Computed values

orthorhombic SnCu2Au (Amm2), +1% biaxial strain in the (001) plane, other dimensions held; PET-OMat-S (machine-learned potential); elastic strain energy: 2.158 meV per atom; mean biaxial stress (tension positive): 2.019 GPa
hexagonal SnZnN2 (P-6m2), +1% uniaxial strain along [1-100]; PET-MAD-S 1.6 (machine-learned potential); elastic strain energy: 0.477 meV per atom; uniaxial stress (tension positive): 1.323 GPa